Computed values

MgNb2O4 (space group Pnnm) / DD-RSH-CAM with spin-orbit coupling / offset of the lowest direct gap above the band gap calculated with DD-RSH-CAM 0.07 eV